First-principles data

[r²SCAN] Li-Mg-Pb compound Li6MgPb2 (P3m1), spin polarization neglected: bulk elastic modulus = 28 GPa
[a study of an altermagnet's splitting in HSE06 (with r2SCAN+U's k-mesh correction)] lithium iron palladium fluoride (Li3Fe2PdF12) (I41md) (remark: from a coarse k-mesh): average altermagnetic splitting ⟨ΔE⟩ from HSE06 = 0.245 eV